At the rVV10 level, LaAuSb2 [P4/nmm] shows a compressional wave velocity v_p of 3.30 km s⁻¹, a S-wave velocity V_S of 1.65 km s⁻¹ and a Debye temperature of 182 K.